{"compound": "In3AgSb2Te2", "space_group": "P-4m2, No. 115", "method": "HSEsol", "net magnetic moment [μB per atom]": 0.00}
{"compound": "Sn4Au4Sr3", "space_group": "Immm, No. 71", "method": "r²SCAN", "volume [Å³ per atom]": 25.7}
{"compound": "Zr3Sc2N4", "space_group": "P-3m1, No. 164", "method": "r²SCAN", "ratio of the second-greatest to the greatest of the three principal plasma energies": 1, "share of sunlight that a flat surface absorbs [%]": 49, "transmittance of daylight through a film 200 nm thick [%]": 0.00, "plasmonic quality −ε1/ε2 at 555 nm": 0.04, "reflectance at 555 nm [%]": 36, "contrast of the reflectance between polarisations at 555 nm [points]": 19}
{"compound": "SrGa2S4", "space_group": "Cccm", "method": "r²SCAN", "density [g/cm³]": 3.53, "energy above competing phases [meV/atom]": 14, "cohesive energy [eV/atom]": 4.10}
{"compound": "hR3-CaSi2", "system": "(20-25) surface", "method": "r2SCAN+rVV10", "surface energy [J/m²]": 1.10}
{"compound": "Pd2MgCa2", "space_group": "Immm, No. 71", "system": "wavelength: 633, thickness: 10", "method": "PBEsol", "yellowness b*": 2, "chroma C*": 9, "share of sunlight that a flat surface absorbs [%]": 37, "transmittance of daylight through a film 10 nm thick [%]": 45, "width of the hyperbolic range of photon energy [eV]": 0.00, "contrast of the reflectance between polarisations at 633 nm [points]": 17}
{"compound": "ZrHf2N4", "space_group": "Cmcm, No. 63", "method": "HSE06", "net magnetic moment [μB per atom]": 0.00}
{"compound": "Hf4ZrC4", "space_group": "P-1", "method": "r²SCAN", "formation energy [eV per atom]": -1.00}